| crystal | symmetry | system | functional | remark | result |
|---|---|---|---|---|---|
| trigonal ordered Hg₀.₅Zn₀.₅S₀.₈₇₅Se₀.₁₂₅ | P3m1 | bismuth replacing sulfur (site 4 of 7), dopant: Bi, 4.76% | BLYP+D3(BJ) | doubtful: the moment doesn't fit the electron count, so bands are partly filled on this k-mesh | M_tot per cell 0.776 μB; largest local magnetic moment (spin contribution) 0.298 μB |
| BiInSe3 | C2/m | sheet, 1 layer | PET-OMat-S+D3(BJ) (machine-learned potential) | - | cleaving energy 0.37 J/m² |
| rhombohedral tungsten(IV) sulfide | - | freestanding sheet, thickness 1 layer | rev-vdW-DF2 | - | electron affinity χ 3.99 eV |
| trigonal MgCuZnO₃ | P3m1 | (112̄0) face, 9.6 Å thick | r²SCAN | doubtful: it includes the strain energy of another functional's geometry | surface formation energy 1.08 J/m² |
| GeSi3 | Fmm2 | (100) surface, 11.7 Å film, hydrogen-capped | DFT-LDA | - | calculated Eg 0.80 eV |
| rhombohedral KScO₂ | R3̄m | (112̄0) face, 9.6 Å thick | DFT-LDA | - | electron affinity χ 1.29 eV |
| rhombohedral SrNb₃O₆ | R3m | - | GGA-PBE | - | density of electronic states g(E) within roughly 0.4 eV on either side of the Fermi level 0.440 states/eV per atom |
| trigonal ordered ZnS₀.₅Te₀.₅ | P3m1 | (112̄0) face, 4.0 Å thick | PET-OMAD-S (machine-learned potential) | - | surface formation energy 0.22 J/m² |